Calculated properties

r2SCAN on r2SCAN+rVV10 geometries gives a surface Ru atom (bonded to 9 Ru, and to 2 C of the adsorbate; level with the adsorbate-free surface's top heavy atom; one of 2 alike) beside the adsorbed product of the step aniline → NHPh* + H* (aniline dissociates at a bond to H) on bare Ru(0001) slab (surface concentration Γ = 0.99 nm⁻²) (remark: the product may have lower forms) a Bader charge of Ru (ground state) of 0.09 e and a Bader charge of Ru (with the core hole, counting its charge) of -0.21 e.